Task: estimate the rev-vdW-DF2 result for the reaction Rh(acac)(CO)2* → Rh(CO)2* + acac* on Rh(111) precovered with 5.1 O per nm² (1.57 nm² cell, acac: acetylacetonate) (remark: the barrier may be too high, as the path starts above the reactants' lowest state).
Answer: Rh-O distance in the transition state (breaking bond) 2.65 Å, magnitude of the transition state's imaginary frequency (rigid slab) 54 cm-1, net Bader charge on the adsorbate in the transition state -0.25 e and zero-point correction to the forward barrier -0.06 eV